When AgHF2 (space group P63/mmc) (+1.6% biaxial strain in the (0001) plane) is calculated with MACE-MPA-0 (machine-learned potential), the strain energy per atom is 0.581 meV per atom and the average in-plane stress (tensile positive) is 0.390 GPa.

When Ag12AuSb3 (space group Fmm2, orthorhombic) is calculated with N12 (remark: doubtful: it includes the strain energy of another functional's geometry), the formation energy from the elements is -0.04 eV/atom.

When Co2PdFe4 (space group I4mm, tetragonal) (-0.8% biaxial strain parallel to (110)) is calculated with MACE-MPA-0 (machine-learned potential), the strain energy per atom is 1.728 meV per atom and the average in-plane stress (tensile positive) is -2.847 GPa.

When Ag3Cu2NiSb2 (space group R3m, rhombohedral) is calculated with r2SCAN, the crystallographic density Dx is 9.265 g/cc, the average nearest-neighbor distance is 2.693 Å, the cell parameter a is 4.497 Å, the unit-cell edge length c is 23.11 Å and the mean first-shell distance ⟨R⟩ for the Sb site is 2.941 Å.

When Pd7Pb (space group Fm-3m) (on the lattice of Ag7Pb) is calculated with r2SCAN, the isotropic Poisson ratio (VRH) is 0.389, the longitudinal wave speed cL in a polycrystal is 2.672 km s⁻¹, the polycrystalline shear wave velocity is 1.137 km s⁻¹ and the Debye temperature derived from elastic moduli is 144.5 K.

When NbAu2 (space group P6/mmm) is calculated with WC, the N(E) within ~0.2 eV of EF is 0.333 states/eV per atom and the mean Fermi velocity ⟨vF⟩ is 5.770 10⁵ m/s.

When Rb2MgIBr3 (space group Immm, orthorhombic) (P = 3 GPa) is calculated with r2SCAN, the V/N is 33.2 Å^3/atom.

We ran AK13 on In5Ga2ScN8 (space group P3m1) (remark: doubtful) and found that its mean high-frequency relative permittivity is 6.473 and its directionally averaged long-wavelength refractive index is 2.544.

When Co2Ag2Cu (space group I4mm, tetragonal) is calculated with PBEsol, the net spin moment is 0.64 μ_B/atom.

We ran r2SCAN on Ga4In3P5As2 (space group R3m, rhombohedral) and found that its cell parameter a is 4.031 Å, its unit-cell edge length c is 69.49 Å, its crystallographic density Dx is 4.728 g/cc, its average nearest-neighbor distance is 2.423 Å, its minimum first-shell coordination distance d_min of P is 2.351 Å and its longest center-to-vertex distance in the P coordination polyhedron is 2.556 Å.

We ran MACE-MPA-0 (machine-learned potential) on Fe5Pt4Ni (space group Pmmm) and found that its V/N is 13.6 Å^3/atom.

When In3AlAs4 (space group P1) is calculated with r2SCAN, the cell parameter a is 4.229 Å, the b lattice parameter is 7.328 Å, the unit-cell edge length c is 8.140 Å, the crystallographic density Dx is 5.166 g/cc and the average nearest-neighbor distance is 2.550 Å.

When Sc2GeI2 (space group R-3m, rhombohedral) is calculated with r2SCAN+D3(BJ), the formation energy from the elements is -1.42 eV/atom.

When W4Ru5Ag (space group C2/m, monoclinic) is calculated with PBEsol, the formation energy from the elements is 0.14 eV/atom.

When PuAl3 (space group Pm-3m, cubic) is calculated with LDA, the bulk modulus B0 is 91 GPa.

When MgPd2O3 (space group C2/m, monoclinic) is calculated with r2SCAN, the V/N is 11.1 Å^3/atom.